Simulation summary

methylated a-SiO2 (SiOCH model) with 2.8 Si-CH3 and 1.4 OH per nm², (2,4-dimethylpentadienyl)(ethylcyclopentadienyl)ruthenium adsorbed on a full inhibitor layer of (dimethylamino)trimethylsilane (bound by SiMe3(NMe2) + H* → SiC3H9* + C2H7N; 0.7 per nm²), 1.45 nm² periodic slab model / ωB97M-V//r²SCAN+rVV10 (remark: not checked against measurements; one patch of a glass that a learned potential made; the slab may have a lower form) / molecular adsorption energy (negative if bound): -0.80 eV